When HfZr3N4 (space group P-3m1) (P-3m1 order with 25% unlike pairs) is calculated with PET-OMAD-S (machine-learned potential), the energy of formation is -1.93 eV/atom. We ran r²SCAN on SiGe (space group P63/mmc) and found that its volume is 17.9 Å³/atom. When Li2PbNAs (space group P4/mmm) (biaxially strained by +1% in the (001) plane) is calculated with MACE-MPA-0 (machine-learned potential), the energy relative to the unstrained cell is 1.511 meV/atom and the mean in-plane stress, positive in tension is 1.448 GPa. When In3Te2S (space group P-3m1) is calculated with r²SCAN, the theoretical band gap is 0.00 eV. When ordered In1.5Ga0.5O3 (space group R3) (biaxially strained by -0.8% in the (0001) plane) is calculated with HSE06, the theoretical smallest direct gap is 3.174 eV. When rock salt SnP (+3% strain applied along the [001] axis) is calculated with PBE+D3(BJ) (remark: without LO-TO splitting), the top optical phonon is 156 cm-1. We ran PBEsol on HfZr2NbO8 (space group I-4) and found that its density is 7.389 g/cm³, its mean distance to the nearest neighbour is 2.031 Å, its lattice constant a is 5.047 Å, its lattice constant c is 10.27 Å and its mean distance from the Nb site to its 4 nearest neighbours is 1.982 Å. When Ti5SiN8 (space group R-3m) is calculated with PET-MAD-S 1.6 (machine-learned potential), the elastic constant C44 is 81.78 GPa, the Poisson's ratio (Hill average) is 0.305, the longitudinal speed of sound in a polycrystal is 9.337 km/s, the transverse speed of sound in a polycrystal is 4.945 km/s and the elastic Debye temperature is 752.5 K. We ran PET-OMAD-S+D3(BJ) (machine-learned potential) on ordered AlSe0.5S0.5 (space group P-6m2) and found that its shear modulus (Hill average) is 23.04 GPa, its Young's modulus (Hill average) is 57.60 GPa, its elastic constant C11 is 100.6 GPa, its elastic constant C12 is 31.80 GPa, its elastic constant C13 is 13.34 GPa and its elastic constant C33 is 52.09 GPa. When Zr5TiN6 (space group Pmmm) is calculated with AM05 (remark: doubtful: it includes the strain energy of another functional's geometry), the energy of formation is -2.06 eV/atom. When SbMnO3 (space group I4mm) is calculated with rev-vdW-DF2, the volume is 12.3 Å³/atom. We ran MS2 on CuAgCl2 (space group P-4m2) and found that its hole mass (harmonic mean over directions) is 0.856 m_e. When CaSr4 (space group R-3m) is calculated with PET-OMAD-S (machine-learned potential), the energy of formation is 0.01 eV/atom. In experiments on CdTe (F-43m), the static permittivity is 10.2 (zincblende, 300 K). When zinc blende CdTe is calculated with PBEsol (remark: doubtful), the static permittivity is 12.2. When Ni2Cu5 (space group R-3m) is calculated with SevenNet-0 (machine-learned potential) (remark: without LO-TO splitting), the top optical phonon is 235 cm-1. When RuCo2NiSi4 (space group R-3m) is calculated with PBE, the energy of formation is -0.41 eV/atom. When Na2HfMoO6 (space group R3) (+0.5% strain applied along the [1-100] axis) is calculated with PBEsol (remark: doubtful), the mean electron mass is 0.59 m_e. When GeSi5 (space group P3m1) (at a pressure of 1 GPa) is calculated with GFN1-xTB (tight binding), the theoretical smallest direct gap is 1.133 eV. We ran SevenNet-l3i5 (machine-learned potential) on RuCuAl2 (space group Cmmm) and found that its bulk modulus is 137 GPa. When K2AuF5 (space group Cmcm) is calculated with LDA, the volume is 20.2 Å³/atom. We ran PET-OMat-S (machine-learned potential) on NbSi4C5 (space group I-4m2) and found that its volume is 11.3 Å³/atom. When Mg2TiGeO6 (space group R3) is calculated with LDA, the theoretical smallest direct gap is 3.236 eV. When ordered CdS0.5Se0.5 (space group P-4m2) is calculated with LDA, the volume is 25.9 Å³/atom. We ran PBE on Ga5Al3N8 (space group Cm) (+2.4% biaxial strain in the (001) plane) and found that its hole mass (harmonic mean over directions) is 0.497 m_e, its energy relative to the unstrained cell is 15.93 meV/atom and its mean in-plane stress, positive in tension is 9.126 GPa. We ran PBEsol on Bi-I and found that its lowest optical phonon at the zone centre (negative if imaginary) is 66.80 cm⁻¹. When CuBiBr4 (space group R-3m) is calculated with PET-MAD-S 1.6 (machine-learned potential) (remark: without LO-TO splitting), the top optical phonon is 214 cm-1. We ran PET-OMat-S+D3(BJ) (machine-learned potential) on YInGeSiO7 (space group P1) (biaxially strained by +2% in the (001) plane) and found that its volume is 13.4 Å³/atom. We ran rev-vdW-DF2 on 2H-NbS2 (space group P63/mmc) (at 8 GPa) and found that its volume is 17.3 Å³/atom. When FeMn3Te4 (space group C2/m) is calculated with r²SCAN (remark: doubtful: it includes the strain energy of another functional's geometry), the energy of formation is -0.39 eV/atom. When A15 V3Sn (space group Pm-3n) is calculated with PBEsol, the density of states within about 0.2 eV of the Fermi level is 1.478 states/eV per atom. We ran HSE06 on an ultrathin sheet of CoBr2 and found that its theoretical band gap is 3.25 eV. We ran PBEsol on CSi3 (space group Pmma) and found that its volume is 15.1 Å³/atom.